{"compound": "F6 Hg3 Se2 Ta1", "space_group": "#12", "method": "r²SCAN+rVV10", "electron m* (∥ b) [m0]": 0.86, "me* at 12° from a [m0]": 1.9, "effective electron mass at 12° to the ab-plane normal [m0]": 3.2}
{"compound": "C2H2O4", "space_group": "P21/c", "method": "r²SCAN+rVV10", "me* at 11° from a [m0]": 1.8, "electron m* (∥ b) [m0]": 4.5, "effective electron mass at 11° to the ab-plane normal [m0]": 5.2}
{"compound": "Al1 C1 O1 Sc1", "space_group": "#186", "method": "r²SCAN", "ab-plane effective electron mass [m0]": 0.48, "conduction-band effective mass along c [m0]": 2.3}
{"compound": "NaAmMo2O8", "space_group": "I-4", "method": "r²SCAN", "ab-plane effective electron mass [m0]": 18, "conduction-band effective mass along c [m0]": 41}
{"compound": "C11H14ClN3O", "space_group": "#4", "method": "r²SCAN+rVV10", "electron effective mass along [100] [m0]": 1.2, "electron m* (∥ b) [m0]": 1.5}
{"compound": "SrCuPuS3", "space_group": "Cmcm", "method": "r²SCAN", "conduction-band effective mass along c [m0]": 2.1, "electron effective mass along [100] [m0]": 8.7}
{"compound": "Rb2 S4 Si1", "space_group": "#12", "method": "r²SCAN+rVV10", "electron m* (∥ b) [m0]": 1.2, "me* at 14° from the (100) plane normal [m0]": 1.3, "effective electron mass at 14° to the c direction [m0]": 4.8}
{"compound": "K1 Li1 Mg1 S2", "space_group": "#12", "method": "r²SCAN", "electron m* (∥ b) [m0]": 0.36, "effective electron mass at 12° to the c direction [m0]": 0.38, "me* at 12° from the (100) plane normal [m0]": 0.49}
{"compound": "CuInSeS", "space_group": "Cc", "method": "r²SCAN", "me* at 14° from a [m0]": 0.076, "electron m* (∥ b) [m0]": 0.078, "effective electron mass at 14° to the ab-plane normal [m0]": 0.083}
{"compound": "CdCr2(P2O7)2", "space_group": "P-1", "method": "r²SCAN+U", "conduction-band effective mass along the [1−1−1] axis [m0]": 0.77, "me* at 3° from [01−1] [m0]": 3.0, "me* at 22° from the (100) plane normal [m0]": 12}
{"compound": "Ge1 Na1 Nb1 O5", "space_group": "#15", "method": "r²SCAN", "effective electron mass at 2° to the c direction [m0]": 0.56, "electron m* (∥ b) [m0]": 1.5, "me* at 2° from the (100) plane normal [m0]": 1.7}
{"compound": "C9H7FN2O", "space_group": "#19", "method": "r²SCAN+rVV10", "electron effective mass along [100] [m0]": 4.5, "electron m* (∥ b) [m0]": 21}